First-principles data

According to HISS+SOC, a (110) film of MgScZr2 (about 9 Å thick) has a work function of 3.54 eV.
According to r2SCAN meta-GGA, the point defect Se_S in titanium indium sulfide Ti2InS (space group R3m) (1 in 7) has a lattice constant a of 3.379 Å, a lattice constant c of 21.73 Å, a mean distance from the doped site to its 6 nearest neighbours of 2.463 Å and a change in volume per atom of 1.266 %.
At the HSE06 hybrid DFT level, the point defect V_Ca[0] (next to 10 Ag and 8 Zn) in intermetallic Ca2Ag5Zn5 (space group Pmmm) (24-atom cell) shows a density of states within about 0.4 eV of the Fermi level of 0.357 states/eV per atom.
According to r2SCAN meta-GGA, a sheet of W4MoS6Te4 has a calculated widest gap near the Fermi level of 1.435 eV and a calculated gap between filled and empty levels of 1.435 eV.
According to DFT (PBEsol), intermetallic YCo4Sn6 (space group I-42m) has a lattice constant a of 6.604 Å, a lattice constant c of 9.294 Å, a density of 8.495 g/cm³, a mean distance to the nearest neighbour of 2.551 Å and a shortest distance between two atoms of 2.482 Å.
According to DFT-LDA, the (001) surface of scheelite-type BaWO4 (space group I41/a) (9.4 Å film) has an ionization potential of 7.24 eV.
At the DFT (PBEsol) level, the point defect V_Mo[0] (next to 8 Nb) in intermetallic Nb4Mo5 (space group P-3m1) (36-atom cell) shows a density of states within about 0.4 eV of the Fermi level of 0.624 states/eV per atom.
At the DFT (PBEsol) level, the (0001) surface of intermetallic IrZnIn2 (space group P63/mmc) (8.6 Å film) shows a surface energy of 1.01 J/m2.